Calculated properties

Within transition-state theory on rev-vdW-DF2//r2SCAN+rVV10, the reaction O-H* + GaCl3 → O-GaCl2* + HCl at a full inhibitor layer of (dimethylamino)trimethylsilane (bound by SiMe3(NMe2) + H* → SiC3H9* + C2H7N; 2.8 per nm²), less one molecule per cell, on amorphous SiO2 with 4.1 OH per nm² (1.45 nm² cell, gas at 10 Pa) (remark: not checked against measurements; one patch of a glass that a learned potential made; the slab has a lower form; with estimated vibrations) is found to have a log10(r_net / s⁻¹) per site at 150 °C, competing reactions neglected of 0.1, a log10(r_net / s⁻¹) per site at 250 °C, competing reactions neglected of -0.1 and a log10(r_net / s⁻¹) per site at 350 °C, competing reactions neglected of -0.2.
Within transition-state theory on rev-vdW-DF2//r2SCAN+rVV10, bis(ethylcyclopentadienyl)ruthenium adsorbed on a full inhibitor layer of acetone (bound by acetone → C3H5O* + ½ H2; 3.4 per nm²) on bare TiN(100) (1.78 nm² cell, gas at 10 Pa) (remark: not checked against measurements; with estimated vibrations) is found to have a log10 of the equilibrium fractional coverage of the molecular (non-dissociated) precursor state at 250 °C, ignoring its reactions of -9.3.
The reaction AlMe2(OiPr) → AlC4H10O* + CH3* (AlMe2(OiPr) = isopropoxodimethylaluminium) at a full inhibitor layer of aniline (bound by aniline → C6H6N* + ½ H2; 2.7 per nm²), less one molecule per cell, on bare W(110) (1.48 nm² cell, gas at 10 Pa) was studied in transition-state theory on optB88-vdW//r2SCAN+rVV10 (remark: not checked against measurements; with estimated vibrations), where its Arrhenius activation energy of the reaction from the adsorbed state at 250 °C equals 0.14 eV, its log10 of the surface reaction rate constant relative to the adsorbed state, k in s⁻¹, T = 250 °C equals 11.7, its log10 k_r (reverse reaction, k_r in s⁻¹) at 250 °C equals 10.0 and its log10(r_fwd / s⁻¹) per site at 250 °C, reverse reaction neglected equals 4.3.
Within transition-state theory on r2SCAN+rVV10, the reaction [C6H5O]* + HfCl4 → Cl* + [C6H5O]HfCl3 at a full inhibitor layer of phenol (bound by phenol → C6H5O* + ½ H2; 4.7 per nm²), less one molecule per cell, on bare copper(111) (1.48 nm² supercell, gas pressure 10 Pa) (remark: not checked against measurements; no saddle was found; the products lie above the transition state; with estimated vibrations) is found to have a lg of the reactive collision probability at the surface at 250 °C of 0.0.